Simulation summary

| formula | symmetry | method | cell volume per atom [A^3/atom] |
|---|---|---|---|
| WNi2 | Cmcm, orthorhombic | SevenNet-0 (machine-learned potential) | 12 |
| RbHS (rubidium bisulfide) | Cmcm, orthorhombic | BEEF-vdW | 28 |
| Zn4Hg2Se4TeS | Cm | HSE12 | 25 |
| Sc2ZrGaN | P4/mmm, tetragonal | PBEsol | 16 |